Computed values

freestanding Hf$_{0.5}$Zr$_{0.5}$O$_{2}$ membrane with (010) faces and 3 cation layers, derived from the polar oIII polymorph (Pca2_1), P$_{s}$ along c, interleaved Hf and Zr atomic layers, nothing adsorbed by r2SCAN+rVV10 (remark: not checked against measurements) → energy of the parent bulk crystal relative to the bulk monoclinic (P21/c) phase 38.7 meV per cation